Simulation summary

bilayer of HfSSe (S-Hf-Se from the bottom) on GaSe in AbbA AbC stacking, stacking order: bottom → top, anions: uppercase, in-plane lattices: strained to match
functional: r²SCAN+rVV10
remark: not checked against measurements
ΔE_stack (reference: AbbA BcA): 69.17 meV per unit cell
distance from the top atomic plane of the lower layer to the bottom atomic plane of the upper layer: 3.761 Å
electrostatic potential offset between vacuum plateaus (top minus bottom): -155.7 mV